| compound | space group | case | functional | metastable transition level above valence band (+5/+4) [eV] | metastable transition level below conduction band (+5/+4) [eV] | metastable transition level above valence band (+4/+3) [eV] | metastable transition level below conduction band (+4/+3) [eV] | metastable transition level above valence band (+1/0) [eV] | metastable transition level below conduction band (+1/0) [eV] |
|---|---|---|---|---|---|---|---|---|---|
| monoclinic HfO2 | P21/c | Si on Hf's site next to interstitial N | DFT-HSE06 | 0.73 | 4.95 | 0.10 | 5.59 | 2.79 | 2.90 |